When the hydroxylated (0001) surface of wurtzite ZnO with 5.6 nm⁻² bridging OH, after F-for-OH exchange of 5.5 nm⁻² (surface area of 1.08 nm² per cell) is calculated with r2SCAN+rVV10 (remark: from a provisional projection; the polar slab has an unscreened field), the mean ICOHP for F-Zn pairs where the added F binds to 3 Zn is -1.03 eV and the average F–Zn ICOBI of added F atoms coordinated to 3 Zn is 0.13.